Co3Ga(0001) (P63/mmc), 6.1 Å film by PBEsol => ⟨dNN⟩ 2.452 Å, vertical distance between the film's topmost and bottommost nuclei 4.457 Å, min. internuclear distance 2.437 Å
In5AlP4As2 (P3m1), neutral interstitial indium, 36-atom cell, from the pure elements by PET-OMAD-S (machine-learned potential) => formation enthalpy 1.97 eV
NbSiC2(11-20) (P63mc), 8.0 Å film by PBE => ⟨dNN⟩ 1.913 Å, vertical distance between the film's topmost and bottommost nuclei 6.614 Å, min. internuclear distance 1.818 Å
rhombohedral tetraboron carbide (R-3m), gallium atom occupying a carbon lattice site (2-fold site), 1 in 12 by r2SCAN => calculated energy gap between occupied and unoccupied states 0.000 eV